MgPb₂SnTe₄ in P2/m, no. 10, antimony replacing lead (site 1 of 2), substitution level 1/8 by GGA-PBEsol => theoretical highest occupied to lowest unoccupied eigenvalue gap 0.000 eV
In₇GaP₇Sb in Cm, no. 8, neutral antimony-on-phosphorus antisite (site 5 of 7), 32 atoms per supercell by LDA => theoretical highest occupied to lowest unoccupied eigenvalue gap 0.045 eV
Cs₂CuMnCl₆ in I4/mmm, no. 139 by GGA-PBEsol => theoretical highest occupied to lowest unoccupied eigenvalue gap 0.091 eV
InGaAs₂ in Pmm2, no. 25, aluminum replacing indium (site 1 of 2), substitution level 1/6 by LDA => theoretical highest occupied to lowest unoccupied eigenvalue gap 0.000 eV
SnSi₅ in P1, no. 1 by LDA => theoretical highest occupied to lowest unoccupied eigenvalue gap 0.100 eV, theoretical largest energy gap near the Fermi level 0.270 eV
In₄Ga₂PAs₅ in P1, no. 1, titanium replacing indium (site 1 of 4), substitution level 1/12 by HSE => theoretical highest occupied to lowest unoccupied eigenvalue gap 0.932 eV, total spin magnetic moment of the cell 1 μ_B, maximum local spin moment 0.886 μ_B
Ag₂TlAlS₄ in I4̄, no. 82, mercury replacing silver (site 1 of 2), substitution level 1/8 by HSE => theoretical highest occupied to lowest unoccupied eigenvalue gap 0.000 eV
Rb₂KAs in P6₃/mmc, no. 194, neutral vacancy on the arsenic sublattice, 32 atoms per supercell by LDA => theoretical highest occupied to lowest unoccupied eigenvalue gap 0.000 eV
InGeO₃ in P3̄1m, no. 162, aluminum replacing germanium, substitution level 1/6 by HSE => theoretical highest occupied to lowest unoccupied eigenvalue gap 1.321 eV, total spin magnetic moment of the cell 1 μ_B, maximum local spin moment 0.239 μ_B
Sb4Te3 in R-3m by HSE => theoretical highest occupied to lowest unoccupied eigenvalue gap 0.032 eV
UPb₂TeO₈ in P2₁/c, no. 14, neutral vacancy on the oxygen sublattice (site 3 of 4), 24 atoms per supercell by HSE => theoretical highest occupied to lowest unoccupied eigenvalue gap 1.028 eV, total spin magnetic moment of the cell 2 μ_B, maximum local spin moment 1.107 μ_B
chalcopyrite CdSnAs₂ by HSE03 => theoretical highest occupied to lowest unoccupied eigenvalue gap 0.092 eV